Computed values

Within HSE06 hybrid DFT, B on Al's site next to Y on Al's site in wurtzite AlN in P63mc (charge +1, spin 1/2, about Cs symmetry, nucleus: B with 3 N at 1.46 to 1.53 Å, part of the defect, 2.82 Å from the atom with the most spin) (remark: in a test radical the isotropic part was over 25% off the all-electron value) is found to have a principal ¹¹B hyperfine value (smallest in size) of 0.44 MHz, a principal ¹¹B hyperfine value (middle in size) of 0.48 MHz, a principal ¹¹B hyperfine value (largest in size) of 2.37 MHz and a core-polarization part of the isotropic ¹¹B hyperfine coupling of 0.79 MHz.

Within HSE06 hybrid DFT, a Mg dopant on a B site (Mg_B) in h-boron nitride in P6₃/mmc (at the measured lattice, charge +1, spin 1, about C3v symmetry, nucleus: B with 3 N at 1.44 Å, 3.75 Å from the atom with the most spin, mean of 6 alike) (remark: in a test radical the isotropic part was over 25% off the all-electron value) is found to have a principal ¹¹B hyperfine value (smallest in size) of 0.83 MHz, a principal ¹¹B hyperfine value (middle in size) of 1.05 MHz, a principal ¹¹B hyperfine value (largest in size) of 2.38 MHz and a core-polarization part of the isotropic ¹¹B hyperfine coupling of -0.14 MHz.

The Na-B pair (Na_Mg–B_Mg) in periclase (magnesium monoxide) (charge +1, spin 1/2, about C1 symmetry, nucleus: B with 3 O at 1.38 to 1.41 Å and 3 Mg at 2.41 to 2.45 Å, part of the defect, 2.96 Å from the atom with the most spin) was studied in HSE06 hybrid DFT (remark: in a test radical the isotropic part was over 25% off the all-electron value), where its principal ¹¹B hyperfine value (smallest in size) equals -0.76 MHz, its principal ¹¹B hyperfine value (middle in size) equals -0.95 MHz, its principal ¹¹B hyperfine value (largest in size) equals 1.62 MHz and its core-polarization part of the isotropic ¹¹B hyperfine coupling equals 0.07 MHz.